At the DFT (r2SCAN) level, hexagonal MnCoGe (P63/mmc) shows an enthalpy of formation of -0.17 eV/atom. According to DD-r²SCANH with spin-orbit coupling, RbAsSe2 (P-1) has a minimum direct energy gap less the fundamental gap with the dielectric-dependent hybrid DD-r²SCANH of 0.20 eV. According to DFT (r2SCAN), MgSiF6 (Fm-3m) (remark: without LO-TO splitting) has a highest phonon wavenumber at q = 0 (without LO–TO splitting) of 740 1/cm. According to DFT (r2SCAN), RbBiF4 (Cmc21) has a net magnetic moment μ of 0.00 μ_B/atom. According to DFT (r2SCAN), Ba2GeC3H2 (R-3m) has a cell volume per atom of 18.2 Å^3/atom. At the hybrid DFT (HSE06) level, Ag2Hg5Al4Se12 (P21) shows a calculated energy band gap of 1.41 eV. According to DFT (r2SCAN), LaIr3Zn2 (P6/mmm) has a net magnetic moment μ of 0.00 μ_B/atom. At the RPBE against the same structure level, ZrGa2 (Cmmm) (compare: structure) shows a RPBE energy relative to the lower-energy structure reported for its trial of -10 meV/atom.